- Li$_{8}$Sn [I4/mmm]: OFR2 (remark: doubtful: the cell isn't fully relaxed) heat of formation -0.17 eV per atom
- Co2Pd3Pt3 [Fmmm]: MACE-MPA-0 (machine-learned potential) (remark: not the ground state) volume 14.6 A^3/atom
- ordered Sn$_{0.5}$Ge$_{0.5}$Se [Pmn2$_{1}$], under uniaxial strain of -0.5% in the [100] direction: r2SCAN+rVV10 hole effective mass m$_{h}$* harmonically averaged over directions 0.279 m₀, ΔE vs. the undeformed cell 0.113 meV per atom, uniaxial stress σ (positive in tension) -0.274 GPa
- AuInGeSe$_{2}$S$_{2}$ [C2], +1.6% strain along [100], no Poisson relaxation: mTASK CBM effective mass 0.23 m₀
- Ta$_{4}$Nb$_{5}$ [I4/mmm]: PET-OMAD-S (machine-learned potential) C44 19.15 GPa, ν (Hill average) 0.435, speed of sound (longitudinal, polycrystalline) 3.878 km/s, transverse acoustic velocity v$_{T}$ in polycrystalline form 1.314 km/s, elastic-constant Debye temperature T$_{D}$ 171.0 K
- Ag$_{7}$Si$_{2}$ [P$\bar{3}$m1]: PET-OMat-S (machine-learned potential) lowest q = 0 optical phonon frequency ν$_{opt}$ (minus sign if imaginary) 23.11 cm⁻¹
- Lu$_{2}$IrCo [P4/mmm], under an applied pressure of 10 GPa: DFT-r2SCAN lattice constant a 4.587 Å, cell parameter along the c axis 3.245 Å, density 14.62 g cm⁻³, average nearest-neighbor distance ⟨d$_{NN}$⟩ 2.810 Å, shortest Co nearest-neighbour distance 2.810 Å, d$_{max}$ from Co to its first coordination shell 2.810 Å
- NbMo$_{3}$Se$_{7}$Te [P3m1], +1% (0001) biaxial strain: HSE06+D3(BJ) computed electronic band gap 0.00 eV
- ZnInGaSnN$_{4}$ [Aem2], Cm atomic arrangement with 100% mixed pairs: DFT-r2SCAN density 6.548 g cm⁻³, average nearest-neighbor distance ⟨d$_{NN}$⟩ 2.015 Å, lattice constant a 6.745 Å, b 6.703 Å, cell parameter along the c axis 9.528 Å
- CH$_{4}$N$_{2}$O [Pnma]: HSE06+D3 density 1.528 g cm⁻³, average nearest-neighbor distance ⟨d$_{NN}$⟩ 1.074 Å, lattice constant a 7.606 Å, b 7.105 Å, cell parameter along the c axis 4.832 Å, mean first-shell distance ⟨R⟩ for the O site 1.259 Å
- Sn3SSeTe [C2]: DFT-r2SCAN computed electronic band gap 0.00 eV
- CoAu$_{2}$Cu$_{3}$Sn$_{6}$ [P3m1]: DFT-HSE06 computed electronic band gap 0.00 eV
- Np [P4/nmm], +3.6% biaxial strain in the (001) plane: DFT-PBEsol lowest q = 0 optical phonon frequency ν$_{opt}$ (minus sign if imaginary) 42.15 cm⁻¹
- CdAl$_{2}$Te$_{4}$ [P$\bar{4}$2m]: DFT-PBEsol hole effective mass m$_{h}$* harmonically averaged over directions 0.579 m₀, shear modulus (VRH average) 16.50 GPa, Young's modulus (Voigt–Reuss–Hill average) 42.49 GPa, C11 50.45 GPa, C12 34.83 GPa
- TiWNiAl5 [P2]: PET-OMat-S (machine-learned potential) bulk modulus B$_{0}$ 132 GPa
- Zn2HgS2Te [Cm]: DFT-PBEsol hole effective mass m$_{h}$* harmonically averaged over directions 0.143 m₀, shear modulus (VRH average) 24.21 GPa, Young's modulus (Voigt–Reuss–Hill average) 64.21 GPa, ν (Hill average) 0.326, speed of sound (longitudinal, polycrystalline) 3.930 km/s